1. o-HfO2 (space group Pca21, orthorhombic), zirconium dopant on a hafnium site next to a scandium dopant on a hafnium site (Zr_Hf–Sc_Hf), charge 0, spin 1/2, about C1 symmetry, nucleus: O with 3 Hf at 2.04 to 2.16 Å, 2.74 Å from the atom with the most spin: HSE06 (remark: the electron may be partly the host's own) PAW-sphere p spin population of the atom 0.024 electrons
2. α-Al2O3, rhodium interstitial (Rh_i), charge +1, spin 1, about S6 symmetry, nucleus: O with 4 Al at 1.88 to 2.09 Å and 1 Rh at 2.15 Å, 2.15 Å from the atom with the most spin, mean of 6 alike: HSE06 PAW-sphere p spin population of the atom 0.064 electrons